Calculated properties

sodium tin hydride NaSnH in #11 | hybrid DFT (HSE06) | calculated smallest valence-to-conduction band gap at the same k-point 0.287 eV
ZnMoO4 in I41/a | AM05 | calculated smallest valence-to-conduction band gap at the same k-point 1.864 eV; vs observed: ZnMoO4 (wolframite, P2/c): band gap 3.22 eV
BaSnHgO₂Cl₂ in #8 | hybrid DFT (HSE06) | calculated smallest valence-to-conduction band gap at the same k-point 3.558 eV
scandium gallium nitride ScGaN₂ in #164, cell parameters taken from ScAlN₂ | PBEsol0 | calculated smallest valence-to-conduction band gap at the same k-point 2.621 eV
NaGeO₆I in #149, biaxially strained by -3% in the (0001) plane, cell otherwise fixed | DFT (PBEsol) | calculated smallest valence-to-conduction band gap at the same k-point 3.199 eV
calcium magnesium cadmium oxide CaMg₂CdO₄ in #65, (001) biaxial strain, ε = +3% | hybrid DFT (HSE06) | calculated smallest valence-to-conduction band gap at the same k-point 4.101 eV
CdHg3Te4 in I-42m, at 3 GPa | hybrid DFT (HSE06) | calculated smallest valence-to-conduction band gap at the same k-point 0.482 eV
K2MgZnSTe2 in Cm | TASK | calculated smallest valence-to-conduction band gap at the same k-point 3.693 eV